Simulation summary

formula	symmetry	functional	bulk modulus B0 [GPa]
Rh3Sn	Fmmm	DFT (r2SCAN)	224
ordered W0.5Mo0.5Pd2	P4/mmm	PET-OMat-S (machine-learned potential)	193
GaAl2In2BP6	Cm	PET-MAD-S 1.6+D3(BJ) (machine-learned potential)	85
GeSc2Se	P4/mmm	DFT (r2SCAN)	85